Q: What does rVV10 give for Hf2PtS5Se in P3m1, No. 156 (uniaxial ε_[1-100] = +2%, ε⊥ = 0)?
A: The lowest optical phonon frequency at Γ (imaginary shown as negative) is 19.63 cm^-1.

Q: What does PET-OMAD-S (machine-learned potential) give for RhPt in R-3m, No. 166?
A: The energy relative to the P4/mmm phase is 12.91 meV/atom.

Task: estimate the vdW-DF3-opt1 result for Cs2NbO3F in I4mm, No. 107.
Answer: theoretical bandgap 1.59 eV

Task: estimate the PBEsol result for HfFe5 in Cmmm, No. 65.
Answer: K0 194 GPa

Q: What does TASK give for AgAlSiTeSe3 in P1, No. 1?
A: The theoretical bandgap is 2.86 eV.

Q: What does PBEsol give for Li2InGaSe4 in I-4, No. 82 (under uniaxial strain of +1% in the [001] direction)?
A: The lowest optical phonon frequency at Γ (imaginary shown as negative) is 61.41 cm^-1, the average high-frequency dielectric constant is 6.050, the n_avg (long-wavelength limit, mean over directions) is 2.460 and the optical anisotropy Δn (ne − no) is 0.099.

Task: estimate the DD-RSH-CAM result for AlBN2 in R3m, No. 160 (under an applied pressure of 20 GPa).
Answer: theoretical direct gap Eg,dir 6.127 eV

Q: What does rVV10 give for Bi2STeBr2 in P3m1, No. 156?
A: The lowest optical phonon frequency at Γ (imaginary shown as negative) is 20.60 cm^-1.